First-principles data

HfSi5N8 [Pm] by GFN1-xTB (tight binding) -> m_h* (harmonic average over directions) 2.490 m0, modulus of rigidity (Hill average) 54.58 GPa, E_VRH 147.3 GPa, Poisson's ratio from the Hill-averaged bulk and shear moduli 0.349, longitudinal sound velocity v_l (polycrystalline) 7.450 km/s
Nb2MnCoSb2 [R3m] by DFT (PBE) -> m_h* (harmonic average over directions) 0.620 m0, modulus of rigidity (Hill average) 77.18 GPa, E_VRH 199.6 GPa, elastic modulus C11 258.0 GPa, elastic modulus C12 106.9 GPa
SnZnSe2 [P3m1] by DFT (PBE) -> m_h* (harmonic average over directions) 0.358 m0
Hf2TiVO8 [Cm], -2.25% uniaxial strain along [001] by PBE+U (remark: doubtful) -> m_h* (harmonic average over directions) 5.744 m0
LiLu4ScS8 [F-43m] by DFT (PBEsol) -> m_h* (harmonic average over directions) 0.668 m0
Zn3InGaO6 [R3m], +3.6% biaxial strain in the (0001) plane by mBJ (remark: doubtful: the differences between the cells may be largely numerical noise or rounding) -> m_h* (harmonic average over directions) 1.691 m0
CdAlGaS4 [I-4], -3% biaxial strain in (110), no Poisson relaxation by DFT (PBEsol) -> m_h* (harmonic average over directions) 0.448 m0, strain energy per atom 13.80 meV atom⁻¹, mean in-plane stress σ_∥ (positive = tensile) -3.369 GPa
TiSiO4 [C2] by MS2 (remark: doubtful) -> m_h* (harmonic average over directions) 1.696 m0